Simulation summary

Within r2SCAN+rVV10, lone gallium adatom on suspended monolayer 1H-WS2 with one W and three of its coordinating S atoms missing, cut from the upper surface (at the saddle point for penetration through the sheet) is found to have a nearest-neighbor Ga–S distance of 2.54 Å.
A Ga atom (bonded to 5 O; 3.69 Å from the defect) at interstitial H (charge -1; as H on metal; nearest metals Zn at 1.7 Å, Zn at 1.7 Å, Zn at 2.6 Å, Ga at 2.7 Å and Zn at 2.7 Å) in amorphous Ga-Zn oxide (Ga:Zn = 1:2) was studied in DFT-r2SCAN (remark: not checked against measurements; a learned potential made the glass; usually not the lowest form at this charge; without the cell's charged background, about 0.2 eV higher per unit of positive charge; with the core hole its sign may differ), where its Ga 1s XPS binding energy shift (initial-state approximation) referenced to the mean of all Ga sites in the defect-free film equals 0.24 eV and its initial-state chemical shift of the Ga 1s XPS binding energy from the same atom's defect-free value equals 0.04 eV.
Ti on In's site next to Zn on In's site in bixbyite In2O3 (space group Ia-3) (charge 0, on the In site with 6 O at 2.18 Å and the In site with 6 O at 2.13 to 2.23 Å) was studied in DFT-r2SCAN (remark: such values missed their lab check), where its initial-state O 1s core-level binding-energy shift relative to the perfect crystal (single atom 3.6 Å from the defect center, lower value of the 2 inequivalent sites at that distance) equals -0.28 eV, its initial-state chemical shift of the oxygen 1s binding energy, referenced to the perfect lattice, for the atom with the higher value of 2 distinct kinds lying 3.6 Å from the centre of the defect equals -0.12 eV, its initial-state shift in O 1s core-electron binding energy (ΔCEBE) from its perfect-crystal value, for a single atom 3.7 Å from the defect center equals -0.11 eV, its initial-state shift in O 1s core-electron binding energy (ΔCEBE) from its perfect-crystal value, for a single atom 4.3 Å from the defect center equals 0.12 eV and its initial-state shift in O 1s core-electron binding energy (ΔCEBE) from its perfect-crystal value, for a single atom 4.5 Å from the defect center equals 0.14 eV.
MgCp2 adsorbed on bare monoclinic ZrO2(-111) (molecular adsorption, coverage 0.75 nm⁻²) was studied in rev-vdW-DF2//r2SCAN+rVV10 (remark: not checked against measurements; partly dissociated, with a bond stretched by over 18%), where its adsorption energy (negative if bound) equals -2.13 eV.
Within r2SCAN+rVV10, bare 2×1-reconstructed diamond(100), dimers symmetric, following chlorine adsorption to 4.0 × 10¹⁴ cm⁻² (1.01 nm² supercell) (remark: from a provisional projection; r2SCAN+rVV10's magnetism here may be an artefact) is found to have a mean ICOHP per Cl–C bond, added Cl with 1 C neighbours of -8.63 eV and an average Cl–C ICOBI of added Cl atoms coordinated to 1 C of 0.98.
Within r2SCAN ΔSCF on r2SCAN+rVV10 geometries, an O atom (bonded to 6 Ti of the surface) of reacted Mo(CO)6 (split into C4MoO4 (on Ti), C (on Ti), O (on Ti) and CO (on Ti)) on bare Ti(0001) (coverage 0.84 per nm²) (remark: not checked against measurements; other products may be lower) is found to have a core-level shift (CLS) of O 1s, after addition of the surface's pre-adsorption work function, with respect to O bound to C in the free hexacarbonylmolybdenum(0) molecule of -3.39 eV, an initial-state part of the O 1s shift (relative to O bonded to C in gaseous hexacarbonylmolybdenum, after adding the adsorbate-free surface's work function) of -0.51 eV and a final-state (screening) part of the O 1s shift (relative to O bonded to C in gaseous hexacarbonylmolybdenum, after adding the adsorbate-free surface's work function) of -2.88 eV.
Within r2SCAN+rVV10, a polar Pca2_1 HfO2(001) slab between the (110) faces of two tungsten electrodes shorted together (8 cation planes thick, bcc W strained to fit the film, abrupt single-domain model, polarization counted from cubic fluorite, with 1 O removed for each outermost cation at its top interface, polarized away from the top interface, at the interface that the polarization points away from) (remark: not checked against measurements) is found to have a density of atomic contacts across the interface between film-side Hf and electrode-side W of 30.6 per nm², a length of the shortest contact between hafnium in the film and tungsten in the electrode of 2.74 Å and an average Hf(film)–W(electrode) bond length of 3.32 Å.
Within PBEsol at r2SCAN's lattice, Al on La's site next to Zr on La's site in hexagonal La2O3 (space group P-3m1) (charge +1, C1 but nearly Cs symmetry, local vibrational mode: the highest of 4 found about its light atoms) (remark: its lab check passed, but had no case like this) is found to have a harmonic frequency of 689 cm-1.